First-principles data

crystal & symmetry & case & functional & result \\
\hline
Al3InN4 & Pm-3m & - & PBEsol & median photon energy of the optical transitions 7.741 eV \\
Pb2ZrCaO6 & No. 216 & using the CaTiPb2O6 cell parameters & r²SCAN & median photon energy of the optical transitions 7.212 eV \\
Ga6InP4Sb3 & No. 8 & - & r2SCAN+D4 & median photon energy of the optical transitions 3.825 eV \\
YInCl6 & C2/m & - & PBEsol0 & median photon energy of the optical transitions 10.84 eV \\
InAl5As4P2 & P3m1 & - & PBEsol & median photon energy of the optical transitions 4.231 eV \\
SnCd3Si2O8 & No. 12 & using the Mg3SnSi2O8 cell parameters & PBEsol & median photon energy of the optical transitions 7.134 eV \\
strontium monoxide & No. 194 & biaxial ε∥ = +1%, (11-20) plane & SCAN & median photon energy of the optical transitions 8.876 eV \\
rhombohedral S & R-3 & -2.25% biaxial strain in the (11-20) plane & optPBE-vdW & median photon energy of the optical transitions 5.234 eV; elastic strain energy 2.008 meV atom⁻¹; mean in-plane stress (negative in compression) -0.537 GPa \\
Li2BaSiS3Se & No. 1 & - & r²SCAN & median photon energy of the optical transitions 7.033 eV \\
tetragonal perovskite strontium tin oxide & - & at 1.5 gigapascals & PBEsol & median photon energy of the optical transitions 8.629 eV \\
Sr2Ca2AsBiO & I4mm & -3% biaxial strain in the (110) plane & r²SCAN & median photon energy of the optical transitions 4.232 eV; elastic strain energy 19.35 meV atom⁻¹; mean in-plane stress (negative in compression) -3.995 GPa \\
Mg2As2O7 & P-1 & - & r²SCAN & median photon energy of the optical transitions 11.05 eV \\